Simulation summary

Si substituting for Sc at the Σ3 (112)[1-10] symmetric tilt grain boundary in L12 Al3Sc, substituting on the most open Sc site, one solute atom per 1.64 nm²
functional: DFT (r2SCAN)
remark: not checked against measurements
segregation energy from substitutional solution in the Al$_3$Sc bulk (negative when the solute is bound): -2.17 eV